1. clean iridium (111) surface, reaction Ru(EtCp)2 → Ru(EtCp)* + EtCp* (dissociative adsorption), 1.02 nm² surface cell: r2SCAN+rVV10 (remark: not checked against measurements) reaction energy relative to the separated reactants -3.36 eV, E(product, best site found) − E(separated reactants) -3.51 eV
2. surface reaction CC(CF₃)O_ads → CF₃CO_ads + C_ads over Rh(100): rev-vdW-DF2 (remark: not checked against measurements) reaction energy relative to isolated adsorbed species, without coadsorbate interactions -1.20 eV
3. the reaction CH3N(CH3)CH2CHN(CH3)CH3* → CH3N(CH3)CH2CH* + N(CH3)2* on Al-terminated NiAl(100): r2SCAN+rVV10//rev-vdW-DF2 (remark: not checked against measurements) reaction energy relative to isolated adsorbed species, without coadsorbate interactions -1.44 eV